{"compound": "gas-phase TS for protolytic formation of Mo(OH)4F2 from Mo(OH)3F3 and H2O with release of HF", "system": "reaction path with spin multiplicity 1", "method": "ωB97X-D3(BJ)", "forming H–F bond length [Å]": 1.00, "Mayer bond order between the bond-forming H and F atoms": 0.74}
{"compound": "reaction Cu(acac)2* → Cu(CH3C(O)CHC(CH2)O)(acac)* + H* on Al-terminated θ-CuAl2(001) precovered with 16.4 H per nm²", "system": "1.83 nm² cell, acac: acetylacetonate", "method": "rev-vdW-DF2", "remark": "this method missed its lab check on clean surfaces' barriers; the barrier may be too high, as the path starts above the reactants' lowest state; the surface itself rearranges; the layer rearranges into a higher form than its reference, and a lower one may exist; may include a further rebuilding of the surface; the clean surface was searched harder than the layer; it binds differently on the clean surface", "ΔE_a,app (covered − clean), with gas-phase reference states [eV]": 1.14}